Task: estimate the HSE06 ΔSCF on r2SCAN+rVV10 geometries result for an N atom (bonded to 3 C; one of 2 alike) of intact adsorbed 1,3-dimethylimidazol-2-ylidene on hydroxylated (001) surface of anatase TiO<sub>2</sub> with 4.7 terminal OH groups per nm² (adsorption density 0.78 nm⁻²) (remark: not checked against measurements; the real surface's full reconstruction is left out; at best metastable, as a reacted form is lower).
Answer: N 1s CLS relative to N with 3 C neighbors in the gaseous NHC IMe 0.67 eV

Task: estimate the r2SCAN+rVV10 on rev-vdW-DF2 geometries result for an ordered monolayer of the carboxylic acid C9H18O2 (R-COOH → RCOO* + H*, R = octyl, H* on a surface anion) on bare α-Al<sub>2</sub>O<sub>3</sub>(1-102) slab (2.74 molecules/nm², 2 per cell) (remark: not checked against measurements).
Answer: ΔE<sub>rxn</sub> per molecule (vs uncoated surface + gas, negative if favourable) -3.69 eV

Q: What does r2SCAN with HSE06 band edges give for substitutional scandium on the tantalum site (ScTa) in tritantalum pentanitride (space group Cmcm, #63) (Wyckoff 4c, CN = 6 (N), d<sub>avg</sub> = 2.08 Å)?
A: The 0–0 transition energy for hole capture starting from charge state +1 is 1.21 eV, the E<sub>rel</sub> (h⁺ capture at q = +1) is 0.75 eV and the classical activation barrier to radiationless hole capture at a centre of charge +1 is 0.07 eV.

Task: estimate the HISS result for interstitial H near the interface of Al2O3 on cation-terminated In0.5Ga0.5As(001) (0.1 Å into the amorphous Al2O3 from interface 1, the upper cation-terminated (001) face of In0.5Ga0.5As against Al2O3, bonded to 1 O at charge +1, bonded to 1 O at charge -1) (remark: one site in one model; the H stays a proton, with its electrons on the stack's own atoms; the same calculation in HSE06 missed its lab check).
Answer: disproportionation energy U_eff for 2 D^q → D^(q+1) + D^(q−1), q = 0 -0.40 eV

Task: estimate the ωB97M-V//ωB97X-D3(BJ) result for the gas-phase Sc(N(CH<sub>3</sub>)<sub>2</sub>)3···Cl reactant complex of the abstraction giving Sc(CH<sub>3</sub>NCH<sub>2</sub>)(N(CH<sub>3</sub>)<sub>2</sub>)2 + HCl (2S+1 = 2) (remark: not checked against measurements).
Answer: enthalpy minus the summed enthalpies of the isolated reactants, all at 298 K -305.5 kJ/mol

Task: estimate the DFT-HSE06 result for Al substituting for Zr near the a-ZrO<sub>2</sub>/a-Al<sub>2</sub>O<sub>3</sub> interface (1.3 Å into the amorphous ZrO2 from interface 1, at a site bonded to 7 O, Fermi level at the VBM of amorphous ZrO2, against fcc Al and hcp Zr) (remark: one site in one model; not converged with the cell's size; a hybrid's energy for a metal is a doubtful reference; not checked against measurements).
Answer: defect formation energy in charge state +2 0.90 eV, defect formation energy in charge state +1 1.99 eV and defect formation energy in charge state 0 4.45 eV

Task: estimate the RPBE//r2SCAN+rVV10 result for the reaction Ta-N-H* + AlCl3 → Ta-N-AlCl2* + HCl (next cycle's ligand exchange; following N-H* + TaCl5 → N-TaCl4* + HCl and then N-TaCl4* + NH3 → N-TaCl3(NH2)* + HCl and then N-TaCl3(NH2)* + NH3 → N-TaCl2(NH2)2* + HCl and then N-TaCl2(NH2)2* + NH3 → N-TaCl(NH2)3* + HCl and then N-TaCl(NH2)3* + NH3 → N-Ta(NH2)4* + HCl; the grafted Ta is bonded to one NH of the surface) on β-Si<sub>3</sub>N<sub>4</sub>(0001) terminated with 6.0 NH<sub>2</sub> and 6.0 NH groups per nm² (computational cell spanning 1.50 nm^2) (remark: not checked against measurements).
Answer: E<sub>ads</sub> before reaction (negative = bound) -1.70 eV, energy of the separated products relative to the separated reactants -0.15 eV, energy of the separated products relative to the separated reactants for the best site identified -0.73 eV, energy of reaction with all products still adsorbed, relative to the isolated reactants -1.32 eV and desorption energy of the gaseous byproduct 1.17 eV

Q: What does RPBE on r2SCAN geometries give for a lattice O atom given an initial recoil energy in disilicon dinitride oxide (sinoite-type, a > b > c, coordinated by 2 Si, 200-atom cell, T = 0 K, initial velocity along [-0.15 1 0.99], 64° from a bond vector toward a neighbor, aimed to miss the O atom 3.3 Å ahead by 0.7 Å, one run at a recoil energy of 15.7 eV) (remark: not checked against measurements)?
A: The stored energy of the relaxed damage is 7.66 eV.

Task: estimate the RPBE on r2SCAN geometries result for tin diffusion by exchange with a vacancy in Ru<sub>2</sub>Al<sub>3</sub> (space group I4/mmm, #139) (Sn_Ru + V_Ru start, lowest-energy pair with Sn on the Al site, rich limits from the elemental phases or spontaneous vacancy formation, competing phases ignored) (remark: the same calculation in r2SCAN missed its lab check; an upper bound; diffusion in real samples may be far faster).
Answer: diffusion activation energy at the equilibrium vacancy concentration under Ru-rich conditions 5.10 eV and diffusion activation energy at the equilibrium vacancy concentration under Al-rich conditions 3.42 eV

Q: What does PBEsol ΔSCF on HSE06 geometries give for an O atom (bonded to 2 Zr at 2.11 to 2.41 Å and 2 Hf at 2.16 to 2.27 Å; 2.2 Å from the defect's centre; 5.1 Å into the orthorhombic Hf0.5Zr0.5O2 from the interface) at an O vacancy (charge +2; 5.9 Å into the orthorhombic Hf0.5Zr0.5O2 from the interface) in a stack of orthorhombic Hf0.5Zr0.5O2(100) on amorphous SiO2 (remark: atoms' shifts narrowly missed their lab check; one small model of the interface; the alloy is an ordered stand-in)?
A: The ΔE<sub>B</sub>(O 1s) relative to the same atom in the defect-free system is 0.48 eV, the initial-state O 1s binding energy shift relative to the same atom in the defect-free structure is 0.59 eV and the contribution of final-state screening to the oxygen 1s XPS shift compared with the same atom without the defect is -0.11 eV.

Q: What does transition-state theory on rev-vdW-DF2 with r2SCAN+rVV10's prefactor give for a single Ag adatom on bare monoclinic ZrO2(-111) (remark: the same calculation in r2SCAN+rVV10 missed its lab check on barriers; the search for paths was incomplete)?
A: The hopping rate per path in the easiest direction at 25 °C is 2.9e+08 s⁻¹, the hopping rate per path in the easiest direction at 100 °C is 1.9e+09 s⁻¹, the hopping rate per path in the easiest direction at 250 °C is 1.6e+10 s⁻¹ and the hopping rate per path in the easiest direction at 400 °C is 5.2e+10 s⁻¹.

Task: estimate the r2SCAN+rVV10 result for the reaction Ge-Se + HBr → Ge-Br + H-Se of one molecule with one Ge-Se bond in amorphous GeSe2 (at one 2.39 Å bond picked for a low transition state, with the attacked Ge bonded to 4 Se, and the leaving Se to 2 Ge at an angle of 103° to the bond) (remark: not checked against measurements; a learned potential made the glass; counted from a lower form of the glass).
Answer: reactant complex energy with respect to the isolated molecule and the empty glass -0.33 eV

Q: What does HISS + transition-state theory with a kT/h prefactor give for an O vacancy near the interface of SiO<sub>2</sub> on Si<sub>0.5</sub>Ge<sub>0.5</sub>(001) at the in-plane lattice constant of Si (0.9 Å into the Si0.5Ge0.5 from interface 1, total charge 0, reaction: Si-Si + HF → Si-F + H-Si) (remark: one path at one site in one model; the reactants have a lower arrangement; not checked against measurements)?
A: The order of magnitude, log10(k/s⁻¹), of the forward rate with zero-point vibrational energy correction at 125 °C is 3.0 and the order of magnitude, log10(k/s⁻¹), of the forward rate with zero-point vibrational energy correction at 400 °C is 7.3.

Task: estimate the HSE06 on r2SCAN geometries result for an H atom (neighbours Ga at 1.63 Å (which has 3 O), In at 2.29 Å (4 O), In at 2.31 Å (5 O); nearest O at 2.56 and 2.62 Å) at an O vacancy holding one H (charge 0; as H on metal; the missing O was bonded to 2 In and 1 Ga; nearest metals Ga at 2.0 Å, In at 2.1 Å, In at 2.2 Å, In at 3.2 Å and Zn at 3.3 Å) in amorphous multicomponent oxide with In, Ga and Zn cations in a mole ratio of 1:2:1 (remark: a learned potential made the glass; it may ionize in a larger cell; this form is never the stable one in HSE06).
Answer: s-like net spin within the atom's PAW radius 0.009 electrons

Q: What does RPBE on r2SCAN geometries give for Cr migration by the interstitial mechanism in Hf (space group P63/mmc)?
A: The Cr magnetic moment in the lowest-energy configuration is 0 μB.

Q: What does DFT-PBEsol give for Ti at the coincidence boundary between Ir (111) and TiN (001) (1 solute per 1.02 nm², 16:11 surface unit cell match, twist angle 4.3°, TiN strain 3.6% and 0.3%) (remark: the same calculation in r2SCAN missed its lab check; an idealized interface, with no sites tried inside the TiN)?
A: The Rice-Wang change in work of separation per solute atom, solute on the TiN fracture surface (negative if embrittling) is 4.78 eV.

Task: estimate the optB88-vdW//rev-vdW-DF2 result for the reaction Si(CH3)(N(CH3)2)* → N(CH3)2* + SiCH3* on W(110) (remark: the same calculation in rev-vdW-DF2 missed its lab check).
Answer: energy barrier for the surface reaction from the adsorbed initial state 0.74 eV

Q: What does PBE0-D3(BJ) on r2SCAN+rVV10 geometries give for the reaction Si-O + H2S → Si-SH + H-O of one molecule with one Si-O bond in PSG with a 1:8 P:Si atomic ratio (modeled as Si<sub>32</sub>P<sub>4</sub>O<sub>74</sub>) (one bond chosen as representative, 1.61 Å long, coordination 4 O at the attacked Si and 2 Si at the leaving O, angle at that O 158°) (remark: the glass is a bond-switching model)?
A: The calculated Γ-point band gap of the cell before the molecule is introduced is 7.79 eV, the calculated Γ–Γ gap of the periodic cell at the reactant-complex geometry is 6.34 eV, the calculated transition-state band gap at Γ is 6.42 eV and the calculated band gap E<sub>g</sub> of the simulation cell (Γ point, product) is 6.59 eV.

Task: estimate the HSE06 on r2SCAN geometries result for In-substituted CdTe (F-43m, 6.25% In occupancy on the Cd site, 9.0×10²⁰ cm⁻³) (non-SOC calculation, ordered array of charge-neutral dopants, undoped r2SCAN+rVV10 cell parameters) (remark: not checked against measurements; unreliable, as the coarse k-mesh may polarize the carriers falsely; its carriers are neither clearly free nor bound).
Answer: spin splitting at the top of the valence band (E<sub>minority</sub> − E<sub>majority</sub>) 0.030 eV

Q: What does ωB97X-D3(BJ) give for gaseous quintet RuH3(CH3O)(PF3)3 (remark: a species has a lower, rearranged form; a species is a high-lying quintet, not what would really form)?
A: The dipole moment μ is 1.82 D.

Q: What does r2SCAN+rVV10 give for an N atom (bonded to 2 C and Si, and to Ga of the surface) of intact adsorbed SiMe3(NMe2) on pristine GaN (10-10) facet (adsorption density 1.01 nm⁻²) (remark: at best metastable, as a reacted form is lower)?
A: The N-C bond distance is 1.49 angstrom, the N-Si bond distance is 1.85 angstrom, the bond length between adsorbate N and surface Ga is 2.11 angstrom and the height h above the top non-H atom of the adsorbate-free slab is 2.1 angstrom.

Task: estimate the DFT-r2SCAN result for interstitial H near the interface of SiO2 on Si(110) (4.4 Å into the amorphous SiO2 from interface 1, bonded to 1 O at charge +1, bonded to 1 Si at charge -1) (remark: one site in one model; its rebonding leaves an atom further out short of a bond; its depth differs with its charge; the same calculation in HSE06 missed its lab check).
Answer: disproportionation energy U_eff for 2 D^q → D^(q+1) + D^(q−1), q = 0 -1.88 eV

Q: What does detailed balance with unit sticking on RPBE//rev-vdW-DF2 give for cyclo[CH2CHCHCH2CHCHCHCH] adsorbed on Rh(100) (remark: the same calculation in rev-vdW-DF2 missed its lab check on binding energies)?
A: The log10(k<sub>des</sub>/s⁻¹) at 200 °C is 2.3, the log10(k<sub>des</sub>/s⁻¹) at 300 °C is 5.2 and the log10(k<sub>des</sub>/s⁻¹) at 400 °C is 7.2.

Task: estimate the rev-vdW-DF2 result for the band of the Si-O stretch of O bonded to Hf and Si (mixed with the Hf-O stretch of O bonded to Hf and Si; one mode per cell) at the reacting site after the step Hf-O-H* + AlMe3 → Hf-O-AlMe2* + CH4 (earlier: HfCl4 binds at O-H and loses Cl as HCl, then H2O replaces the grafted group's Cl with OH, releasing HCl (three times)) on α-cristobalite SiO2(101) with 4.9 single silanols per nm² (1.6 nm² cell) (remark: such values missed their lab check in r2SCAN+rVV10; the product may have lower forms).
Answer: harmonic frequency 991 cm-1